- wurtzite BeO (P63mc), F on O's site, net spin 0 μB at charge +1 and 1 μB at charge 0: DD-r²SCAN (remark: one charge is never the lowest (negative U); such values missed their lab check) vertical excitation energy from the defect level to the CBM, initial charge state 0 5.11 eV, vertical transition energy for radiative hole capture, initial charge state 0 6.60 eV
- sixfold-coordinated site on ScF3(100), ligand transfer F* + TiCl4 → Cl* + TiFCl3, which hands Cl to a top Sc atom (originally bonded to 6 F), lateral cell area of 1.62 nm²: HSE06-D3(BJ)//r²SCAN+rVV10 (remark: not checked against measurements) energy of the most stable bound configuration located relative to reactants at infinite separation -1.74 eV, ΔE_r from the lowest-energy bound state found to the separated products 1.64 eV
- Ir(111), with a quarter layer of O in fcc hollows (2×2), Cl atom (bonded to W, and to Ir of the surface; Cl-W 2.58 Å, Cl-surface Ir 2.40 Å) of intact adsorbed WOCl4, coverage 0.98 per nm²: r²SCAN ΔSCF on r²SCAN+rVV10 geometries (remark: not checked against measurements; partly dissociated, with a bond stretched by over 18%; at best metastable, as a reacted form is lower; a bond of the surface opens) Cl 2p3/2 binding energy shift relative to Cl bonded to W in gas-phase WOCl4 (work function of the adsorbate-free surface added) -2.31 eV, Cl 2p3/2 BE shift, initial-state part (adsorbate-free surface WF added, reference: Cl bonded to W in gas-phase WOCl4) 0.14 eV, Cl 2p3/2 BE shift due to final-state effects, referenced to Cl bound to W in WOCl4 vapor (WF of the adsorbate-free surface added to the BE) -2.45 eV
- the gas-phase ligand exchange MoH(O)2Cl + SiH4 → MoH2(O)2 + SiH3Cl: transition-state theory with Eckart tunneling on PW6B95-D3(BJ)//ωB97X-D3(BJ) (remark: not checked against measurements) log10 k at 100 °C (high-pressure limit, k in cm³ molecule⁻¹ s⁻¹) -24.9, log10 k at 200 °C (high-pressure limit, k in cm³ molecule⁻¹ s⁻¹) -22.4, log10 k at 300 °C (high-pressure limit, k in cm³ molecule⁻¹ s⁻¹) -20.8, log10 k at 400 °C (high-pressure limit, k in cm³ molecule⁻¹ s⁻¹) -19.6